{"compound": "TaTi2MoP4", "space_group": "Pmm2", "method": "HSE06", "formation energy per atom [eV atom⁻¹]": -1.0}
{"compound": "Ti3Nb3Si4", "space_group": "Amm2", "method": "r2SCAN", "formation energy per atom [eV atom⁻¹]": -0.8}
{"compound": "LaYLuAlO6", "space_group": "R3", "method": "SevenNet-l3i5 (machine-learned potential)", "formation energy per atom [eV atom⁻¹]": -3.4}
{"compound": "Sr2K2AsPO8", "space_group": "Amm2", "method": "PBEsol", "formation energy per atom [eV atom⁻¹]": -2.4}
{"compound": "MgCdZn2S4", "space_group": "Amm2", "method": "MACE-MPA-0 (machine-learned potential)", "formation energy per atom [eV atom⁻¹]": -0.9}
{"compound": "Ba2SrIn2As2P2", "space_group": "Cm", "method": "PBEsol", "formation energy per atom [eV atom⁻¹]": -0.8}
{"compound": "Ni4Mg3In5", "space_group": "P-43m", "method": "LDA", "formation energy per atom [eV atom⁻¹]": -0.2}
{"compound": "vanadium digermanide (VGe2)", "space_group": "I4/mmm", "method": "PET-OMAD-S (machine-learned potential)", "formation energy per atom [eV atom⁻¹]": -0.2}
{"compound": "Pb2TeI2", "space_group": "R-3m", "method": "r2SCAN+rVV10", "formation energy per atom [eV atom⁻¹]": -0.8}
{"compound": "Fe5S4", "space_group": "I4/m", "method": "r2SCAN+rVV10", "formation energy per atom [eV atom⁻¹]": -0.4}
{"compound": "NbIr2Al", "space_group": "Fm-3m", "method": "HSE06", "formation energy per atom [eV atom⁻¹]": -0.6}
{"compound": "MoHgInF6", "space_group": "P312", "method": "r2SCAN", "formation energy per atom [eV atom⁻¹]": -2.1}
{"compound": "Ga6BAs7", "space_group": "R3m", "method": "PET-MAD-S 1.6 (machine-learned potential)", "formation energy per atom [eV atom⁻¹]": -0.3}
{"compound": "Rb2KIrBr6", "space_group": "Fm-3m", "method": "r2SCAN", "formation energy per atom [eV atom⁻¹]": -1.4}
{"compound": "HfSn2PtS8", "space_group": "C2/m", "method": "LDA", "remark": "doubtful: it includes the strain energy of another functional's geometry", "formation energy per atom [eV atom⁻¹]": -0.8}
{"compound": "BaAuIn5", "space_group": "P4/mmm", "method": "r2SCAN", "formation energy per atom [eV atom⁻¹]": -0.3}
{"compound": "CsCl-type calcium oxide", "method": "r2SCAN", "formation energy per atom [eV atom⁻¹]": -2.7, "expt.": "CaO (rock-salt, Fm-3m): formation enthalpy = -151.9 kcal/mol, or -3.294 eV/atom (298 K)"}
{"compound": "CsRbLi3Br5", "space_group": "Cm", "method": "HSE06", "formation energy per atom [eV atom⁻¹]": -1.8}
{"compound": "Cu2InGaSe4", "space_group": "I-4", "method": "r2SCAN", "formation energy per atom [eV atom⁻¹]": -0.6}
{"compound": "In5PSb4", "space_group": "I-4", "method": "r2SCAN+rVV10", "formation energy per atom [eV atom⁻¹]": -0.2}
{"compound": "In4AlP4As", "space_group": "I-4m2", "method": "PET-OMAD-S (machine-learned potential)", "formation energy per atom [eV atom⁻¹]": -0.3}
{"compound": "WGaS4", "space_group": "C2/m", "method": "PBEsol", "formation energy per atom [eV atom⁻¹]": -0.5}
{"compound": "TaNbNi", "space_group": "Fmmm", "method": "HSE06", "remark": "doubtful: it includes the strain energy of another functional's geometry", "formation energy per atom [eV atom⁻¹]": -0.2}
{"compound": "V3MoN4", "space_group": "P-6m2", "method": "SOGGA11", "formation energy per atom [eV atom⁻¹]": -1.0}
{"compound": "Y2LaNi", "space_group": "P4mm", "method": "PBEsol", "formation energy per atom [eV atom⁻¹]": -0.1}
{"compound": "YPdSi2", "space_group": "R-3m", "method": "HSE06", "remark": "doubtful: it includes the strain energy of another functional's geometry", "formation energy per atom [eV atom⁻¹]": -0.9}
{"compound": "Cs2PbCl2At2", "space_group": "I4/mmm", "method": "BEEF-vdW", "formation energy per atom [eV atom⁻¹]": -1.6}
{"compound": "MgHgZn2Te4", "space_group": "R3m", "method": "optB88-vdW", "remark": "doubtful: it includes the strain energy of another functional's geometry", "formation energy per atom [eV atom⁻¹]": -0.5}
{"compound": "RbCsAg3AuP2", "space_group": "Cm", "method": "HSE06", "formation energy per atom [eV atom⁻¹]": -0.3}
{"compound": "Ga5AlP4As2", "space_group": "P3m1", "method": "PBEsol", "formation energy per atom [eV atom⁻¹]": -0.2}
{"compound": "Sr2TiRuO6", "space_group": "Fm-3m", "method": "r2SCAN", "formation energy per atom [eV atom⁻¹]": -2.8}
{"compound": "ZrVGa", "space_group": "P4/nmm", "method": "r2SCAN", "formation energy per atom [eV atom⁻¹]": -0.5}